Compound & Space group & System & Functional & Remark & Result \\
\hline
amorphous SiO2 film surface with an areal OH density of 4.1/nm² & - & reaction O-H* + Hf(OtBu)4 → O-Hf(OtBu)3* + tBuOH (Hf(OtBu)4 = tetrakis(tert-butoxo)hafnium) at a full inhibitor layer of bis(dimethylamino)dimethylsilane (bound by SiMe2(NMe2)2 + H* → SiC4H12N* + C2H7N; 2.1 per nm²), 1.45 nm² cell & r2SCAN+rVV10 & one patch of a glass that a learned potential made; the slab has a lower form & shorter of the two H-O distances involved in the reaction at the transition state 1.20 Å; longer reacting H–O bond distance at the saddle point 1.24 Å; shorter of the two Hf-O distances involved in the reaction at the transition state 2.15 Å; longer reacting Hf–O bond distance at the saddle point 2.42 Å \\
polar orthorhombic (Pca21) Hf0.5Zr0.5O2 with Sr on 6.25% of the cation sites and compensating vacancies on 3.12% of the O sites & - & (001) film at -2% biaxial strain, one quasi-random Hf15Zr15Sr2O62 cell & r2SCAN+rVV10 & - & O effective coordination number 3.3; average length of bonds to O 2.119 Å \\
Ga2O3 in the amorphous phase & - & O atom (bonded to 3 Ga; 2.48 Å from the defect) at an O vacancy holding two H (charge +2; as one H on metal and a hydroxyl; the missing O was bonded to 3 Ga; nearest metals Ga at 1.8 Å, Ga at 1.8 Å, Ga at 2.6 Å, Ga at 3.1 Å and Ga at 3.5 Å) & r²SCAN & such values missed their lab check; a learned potential made the glass & ¹⁷O NMR quadrupolar coupling parameter C_Q 5.77 MHz; asymmetry η_Q of the quadrupole coupling tensor 0.23 \\
gas-phase electron-impact dissociative ionization e + GaH2(NiPr2) → GaH2⁺ + NiPr2 + 2e & - & - & ωB97M-V//ωB97X-D3(BJ) & not checked against measurements & 0 K thermochemical threshold energy 10.32 eV \\
substitutional Al on Ti sites at the (113) twin boundary of C54-TiSi2 & - & one solute atom per 0.72 nm², with a the shortest axis and c the longest & PBEsol & not checked against measurements; the fracture surfaces are metastable & Rice-Wang strengthening energy per solute atom (positive = strengthening, negative = embrittling), solute in its most stable site on either fracture surface -1.09 eV \\
trigonal Ni2In3 & P-3m1 & r2SCAN structure & r2SCAN with spin–orbit coupling + Boltzmann transport with a constant mean free path & the same calculation in r2SCAN missed its lab check & low-field ordinary Hall constant at 295 K for a field applied along the a direction (positive if hole-like) 1.72 ×10⁻¹⁰ m³/C; ordinary weak-field Hall coefficient at 295 K with the field along the c axis (negative for electron-like carriers) 3.23 ×10⁻¹⁰ m³/C; low-field ordinary Hall constant at 295 K, averaged over field directions (positive if hole-like) 2.22 ×10⁻¹⁰ m³/C \\
gas-phase reaction TaCl(OH)4 → Ta(OH)4 + Cl & - & - & r2SCAN-D4//PBE0-D3(BJ) & - & bond dissociation enthalpy (BDE) at 298 K 444.0 kJ mol⁻¹ \\
hydroxylated m-HfO2(-111) with terminal and bridging OH coverages of 2.3 and 2.3 nm⁻² & - & N atom (in C8H25N4Sn; bonded to 2 C and Sn, and to Hf of the surface; one of 2 alike) of reacted Sn(NMe2)4 (turned into C8H25N4Sn (with H from the slab, on Hf and O)), coverage 0.76 per nm² & PBEsol ΔSCF on r2SCAN+rVV10 geometries & not checked against measurements; other products may be lower & XPS chemical shift of N 1s relative to nitrogen bonded to 2 C and Sn in gaseous tetrakis(dimethylamino)tin -0.06 eV \\